Formula, Symmetry, System, Method, Remark, E_vac − E_VBM [eV]
Bi₃SbS₂TeSe₃, "Cm, no. 8", "isolated sheet, number of layers: 1", rev-vdW-DF2, doubtful, 6.2
Cs₂TeI₆, "Fm-3m, no. 225", "(111) surface plane, thickness t = 6.7 Å", SCAN, -, 6.0
SnBiSbTe₄, "R3m, no. 160", "isolated sheet, number of layers: 1", r²SCAN+rVV10, doubtful, 5.2
GeBiSbTe₄, "R3m, no. 160", "isolated sheet, number of layers: 1", HSE06@PBE, doubtful, 4.9
WS₂, -, isolated sheet, HSE06, -, 6.1
MgZnO₂, -, "(110) thin film, roughly 8 Å in thickness, corresponding to a {100} face of the cubic parent", HSE06@PBE, -, 5.9
Pb₄SnSe₅, "I4/mmm, no. 139", "(110) surface plane, thickness t = 9.1 Å", PBEsol, -, 4.3
CdZnSe₂, "R3m, no. 160", "(11-20) surface plane, thickness t = 8.1 Å", LDA, -, 5.9
YAlO₃, "R-3c, no. 167", "(11-20) surface plane, thickness t = 10.5 Å", PBEsol, -, 6.6
TiBi₂AlO₆, "R-3, no. 148", "(11-20) surface plane, thickness t = 5.5 Å", r²SCAN, -, 3.6
Li₄NF, "I4₁/a, no. 88", "(001) surface plane, thickness t = 4.9 Å", HSE06, -, 3.0
ferroelectric LiTaO3, R3c, "(11-20) surface, 10.4 Å film", PBE, -, 6.6